First-principles data

We ran DD-RSH-CAM on Na incorporated on the Ge sublattice (NaGe) in alpha-quartz germanium dioxide (#152) (remark: this charge state isn't settled) and found that its Na–O nearest-neighbour bond length for charge +3 is 2.20 Å, its Na off-site displacement, q = +3 is 2.15 Å, its Na–O nearest-neighbour bond length for charge +2 is 2.15 Å, its Na off-site displacement, q = +2 is 1.89 Å, its Na–O nearest-neighbour bond length for charge -1 is 2.34 Å and its Na off-site displacement, q = -1 is 1.23 Å. When Na in an interstitial position (Na_{i}) in o-hafnium oxide (#29) is calculated with DD-RSH-CAM, the Na–O nearest-neighbour bond length for charge +1 is 1.98 Å.